Calculated properties

[SCAN] La₂InGe (P4/mmm): volume = 28.1 Å³ per atom
[PBEsol] beta-strontium cyanamide (remark: without LO-TO splitting): highest zone-center phonon = 2045 cm⁻¹
[PET-OMat-S (machine-learned potential)] HfZrRuN₃ (P3m1): shear modulus (Hill average) = 133.3 GPa, Young's modulus (Hill average) = 340.7 GPa, elastic constant C11 = 464.2 GPa, elastic constant C12 = 154.0 GPa, elastic constant C13 = 193.7 GPa, elastic constant C33 = 313.3 GPa
[optB88-vdW] Ca₅Pd (P6̄2m) (remark: without LO-TO splitting): highest zone-center phonon = 207 cm⁻¹
[PBEsol] Al3GaPAs3 (R3m): elastic constant C33 = 148.4 GPa, elastic constant C44 = 36.70 GPa, Poisson's ratio (Hill average) = 0.264, Vickers hardness (empirical estimate) = 6.315 GPa, longitudinal speed of sound in a polycrystal = 5.858 km/s, transverse speed of sound in a polycrystal = 3.319 km/s
[EAM (force field)] Ta₂CoAl₃ (R3̄m) (remark: doubtful: it relaxed to a cell whose proportions differ from the given one's by over 8%): volume = 16.0 Å³ per atom
[PET-OMAD-S (machine-learned potential)] NiIn₂ (Fm3̄m): bulk modulus = 86 GPa
[PET-OMat-S (machine-learned potential)] Ca₂Rh₃Ni (R3̄m), +2% strain applied along the [11̄00] axis: lowest optical phonon at the zone centre (negative if imaginary) = 98.96 cm⁻¹
[DSH] Ba₂MgO₃ (Immm): computed band gap = 4.60 eV
[vdW-DF3-opt1] TaSi5C6 (P3m1): volume = 11.1 Å³ per atom
[r2SCAN] In6AsSb5 (Pmm2): volume = 34.1 Å³ per atom
[PBEsol] Mg₂ZrO₄ (Pbam): lowest optical phonon at the zone centre (negative if imaginary) = 66.90 cm⁻¹, mean electronic relative permittivity = 3.863, long-wavelength refractive index (mean over directions) = 1.966
[B3PW91] In₂Ga₃As₄Sb (I4̄m2): computed band gap = 0.63 eV
[r²SCAN+rVV10] SnPbCdO2Cl2 (Cm): hole mass (harmonic mean over directions) = 1.469 m_e, highest zone-centre vibration of the computed cell = 473.4 cm⁻¹, energy of mixing from Sn2CdO2Cl2 and Pb2CdO2Cl2 in the C2/m structure = -6.022 meV/atom
[GW (G₀W₀@HSE06)] Sc₂TeS₂ (Cc): computed band gap = 1.46 eV
[PBEsol] R-niobium pentoxide, [010]–[001] shear strain: +3.6%: computed band gap = 2.16 eV; vs experimental value: unstrained Nb2O5 (phase not stated): band gap = 3.48 eV